First-principles data

[HSE06] ordered LiMg0.5Zn0.5As (space group P-4m2, tetragonal), 1 + 1 superlattice: calculated bandgap = 1.81 eV